## ordered GaAs0.5Sb0.5 in Pmn21, (100) face, 10.4 Å film
GGA-PBEsol results
electron affinity: 4.14 eV

## Mg3ZnO4 in C2/m, neutral Zn vacancy, 32-atom cell
r²SCAN results
mean outward shift of the defect site's first shell of neighbours: 0.120 Å
largest shift of a host atom: 0.161 Å

## Rb2HgO2 in I4/mmm, (110) face, 5.8 Å film
r²SCAN results
electron affinity: 1.20 eV

## ZrO2 in C2/m
r²SCAN results
calculated band gap: 4.59 eV
observed: ZrO2 (phase not stated): band gap 5.8 eV (gate oxide)

## Mg2Zn3STe4 in R3m
PET-OMat-S+D3(BJ) (machine-learned potential) results
volume: 27.8 Å³/atom

## Ga3AlP2Sb2 in P3m1, (11-20) face, 6.1 Å film
r²SCAN results
calculated smallest direct gap: 0.672 eV

## Al2B2P3Sb in R3m, (11-20) face, 3.7 Å film
PET-OMat-S (machine-learned potential) results
surface energy: 0.55 J/m2

## H3Sn2PCO3Cl2 in P-1, arsenic-for-carbon substitution (As_C), 1 in 4
LDA results
calculated widest gap near the Fermi level: 1.713 eV
calculated gap between filled and empty levels: 0.189 eV

## LaPdPb in P-62m
r²SCAN results
density of states within about 0.2 eV of the Fermi level: 0.330 states/eV per atom

## NiCu2Si in I-4m2, (100) face, 9.0 Å film
MS-B86bl results
work function: 4.55 eV

## La2CuAl6Si4 in R-3m, calcium-for-lanthanum substitution (Ca_La), 1 in 8
GGA-PBEsol results
density of states within about 0.4 eV of the Fermi level: 0.282 states/eV per atom

## Sr5Ga2Bi in Fmmm, aluminum-for-gallium substitution (Al_Ga), 1 in 8
PET-OMat-S (machine-learned potential) results
substitution energy: 0.52 eV

## Ag2Ga2STe3 in C2, neutral missing silver atom (V_Ag), 32-atom cell, from the pure elements
r²SCAN+D3(BJ)-ATM results
formation energy: 0.76 eV

## braggite (PdPt3S4), neutral missing sulfur atom (V_S), 32-atom cell, from the pure elements
N12 results
formation energy: 3.20 eV

## InGaO2 in R-3m, (10-10) surface, 5.2 Å film
r²SCAN results
surface energy: 1.33 J/m2

## Cu2SnS3 in Cc, Ni substituting for Cu (site 2 of 2), 1 in 12
HSE06 results
calculated widest gap near the Fermi level: 0.717 eV
calculated gap between filled and empty levels: 0.717 eV
net spin moment of the cell: 1 μB
largest spin moment on one atom: 0.952 μB

## CaCu9Cd2 in P4/mbm, (100) face, 4.1 Å film
r²SCAN+SOC results
density of states within about 0.2 eV of the Fermi level: 0.398 states/eV per atom

## monazite-type LaAsO4, silicon-for-arsenic substitution (Si_As), 1 in 4
r²SCAN+D3(BJ) results
remark: doubtful: it includes the strain energy of another functional's geometry
substitution energy: -2.18 eV

## La2Co2Ge2N in C2/m
r²SCAN results
lattice constant a: 11.21 Å
lattice constant b: 3.929 Å
lattice constant c: 7.083 Å
density: 7.315 g/cm³
mean distance to the nearest neighbour: 2.204 Å
β of the conventional cell: 126.1 °

## RbMnI3 in P63/mmc, copper-for-manganese substitution (Cu_Mn), 1 in 6
TASK results
net spin moment of the cell: 4 μB
largest spin moment on one atom: 4.508 μB

## NbMoSn4 in I4/mcm, Al substituting for Sn, 12.5% Al
r²SCAN results
density of states within about 0.4 eV of the Fermi level: 0.572 states/eV per atom

## ScPdSi in Pnma
r²SCAN results
density of states within about 0.4 eV of the Fermi level: 0.495 states/eV per atom

## FrRbO4 in C2/m, (010) face, 8.5 Å film
MS0 results
density of states within about 0.2 eV of the Fermi level: 1.961 states/eV per atom

## SnTeO5 in C2/c
GGA-PBEsol results
electron effective mass: 0.42 m_e